Computed values

At the HSE06 level, CsZnGaTe₃ in C222₁ shows a computed band gap of 2.06 eV. At the PBE level, NiZr(BO₃)₂ in R3̄ shows a volume of 10.0 Å³ per atom. At the r2SCAN+rVV10 level, YAuSn in P6₃mc shows a density of 9.66 g/cm³, a cohesive energy of 4.80 eV/atom and a states at Fermi level of 0.121 per eV per atom. At the PBE level, tau-MnAl in P4/mmm shows a largest atomic moment of 2.33 μB, a magnetisation of 1.03 T, a size of the spin polarisation at Fermi level of 36 % and a lead of parallel spins over the best other order of 3 meV per magnetic atom. Experimentally, MnAl (phase not stated) has a saturation magnetisation of 0.704 T. Experimentally, MnAl (τ, P4/mmm) has an ordered moment of 1.94 μB (for Mn). At the r2SCAN+rVV10 level, W₂O₅Cl₂ in C2/c shows a net magnetic moment of 0.00 μB per atom. According to r2SCAN, YCo₃NiCu in P6̄m2 has a density of 7.83 g/cm³, a cohesive energy of 4.59 eV/atom and a states at Fermi level of 0.798 per eV per atom. At the r2SCAN+U level, LiCoFeF₆ in P312 shows a largest atomic moment of 4.09 μB, a magnetisation of 0.76 T and a lead of parallel spins over the best other order of -12 meV per magnetic atom. At the r2SCAN+U level, Na₂CaTiO₄ in Pmn2₁ shows a volume of 14.5 Å³ per atom.